Computed values

With HISS, we obtain for Zn substituting for In, with extra H, close to the interface of amorphous Al2O3 with bixbyite-type In2O3(001) (3.9 Å into the bixbyite In2O3 from interface 1) (remark: one site in one model; shallow levels aren't counted) a most stable charge state for EF at the bixbyite In2O3 VBM of 2 e and a thermodynamically stable charge state q at EF = Ec of bixbyite In2O3 of 0.00 e.